DFT results

When Sc at the (10-12)[1-210] symmetric tilt grain boundary in hcp Ru (1.46 solute atoms per nm²) is calculated with RPBE (remark: the same calculation in r2SCAN missed its lab check), the segregation energy from its most stable site in bulk Ru (negative if bound) (most stable site) is -0.82 eV.